Calculated properties

- Ni2AsSe2, sheet, two layers, turned 180°, Se over Se: rev-vdW-DF2 E_vac − E_F 5.40 eV
- Mn2SSe2, 2D sheet: SOGGA E_vac − E_F 5.24 eV
- BiHfTe, 2D sheet, two layers, parallel, Te over Hf: HSE06+D3(BJ) (remark: doubtful) E_vac − E_F 4.65 eV
- AsCo2Te2, 2D sheet: HSE06+D3(BJ) (remark: doubtful) E_vac − E_F 5.02 eV
- zinc metastannate, 2D sheet, two layers, parallel, O over O: BEEF-vdW (remark: doubtful) E_vac − E_F 5.73 eV
- Ni2SnTe2, sheet: TM E_vac − E_F 4.95 eV
- nickel(II) telluride, 2D sheet, two layers, parallel, Te over Ni: DFT-LDA E_vac − E_F 4.80 eV
- cobalt(II) selenide, 2D sheet: r2SCAN+rVV10 E_vac − E_F 4.52 eV
- PSe2Ti2, 2D sheet, two layers, turned 180°, Se over P: HSE06+D3(BJ) E_vac − E_F 5.35 eV
- InSb2Se, 2D sheet, two layers, turned 180°, Sb over Se: HSE03 (remark: doubtful) E_vac − E_F 5.32 eV
- indium(I) oxide, 2D sheet, two layers, turned 180°, In over In: r2SCAN+D3(BJ) E_vac − E_F 4.24 eV
- HgSe2Sn, 2D sheet, two layers, parallel, Se over a hollow: PBEsol+D3 (remark: doubtful) E_vac − E_F 4.34 eV
- S2SnZn, 2D sheet, two layers, turned 180°, S over a hollow: rVV10 (remark: doubtful) E_vac − E_F 3.41 eV
- ordered Sn0.5Ge0.5Te, 2D sheet, two layers, parallel, Sn over Te: rev-vdW-DF2 (remark: doubtful) E_vac − E_F 4.95 eV
- MnSeTe, 2D sheet, two layers, parallel, Se over Mn: DFT-LDA (remark: doubtful) E_vac − E_F 4.85 eV
- GeSb2Se4, 2D sheet, two layers, parallel, Se over Ge: HSE (remark: doubtful: the k-mesh, or the interpolation on it, may be too coarse) E_vac − E_F 5.88 eV
- InSb2Te4, 2D sheet, two layers, parallel, Te over Sb: r2SCAN+D3(BJ) E_vac − E_F 4.60 eV
- tantalum diselenide, 2D sheet, two layers, parallel, Se over Se: r2SCAN+D3(BJ) E_vac − E_F 4.78 eV
- GaNi3Te2, 2D sheet, two layers, turned 180°, Te over Ni: r2SCAN+D3(BJ) E_vac − E_F 4.37 eV
- tantalum(IV) sulfide, 2D sheet: rev-vdW-DF2 E_vac − E_F 6.12 eV
- Ga2Mn2Se5, 2D sheet: r2SCAN+rVV10 (remark: not the ground state) E_vac − E_F 4.06 eV
- ClErH, 2D sheet: r2SCAN+D3(BJ) (remark: doubtful) E_vac − E_F 4.03 eV
- STeW, 2D sheet, two layers, parallel, S over W: DFT-LDA (remark: doubtful) E_vac − E_F 3.16 eV
- GeNi3Te2, 2D sheet, two layers, parallel, Te over Te: MS-B86bl E_vac − E_F 4.13 eV
- NbSeTe, 2D sheet, two layers, parallel, Se over a hollow: r2SCAN+rVV10 (remark: doubtful) E_vac − E_F 5.23 eV
- PbSe2Zn, 2D sheet, two layers, parallel, Se over a hollow: DFT-LDA (remark: doubtful) E_vac − E_F 2.91 eV
- Ge2SeTe, sheet, two layers, turned 180°, Se over Te: DFT-LDA (remark: doubtful) E_vac − E_F 3.89 eV
- AsSe3Sn, 2D sheet, two layers, parallel, Se over a deeper Se: rev-vdW-DF2 E_vac − E_F 5.35 eV
- GaInSSe2, 2D sheet, two layers, parallel, Se over In: LAK (remark: doubtful: the k-mesh, or the interpolation on it, may be too coarse) E_vac − E_F 3.70 eV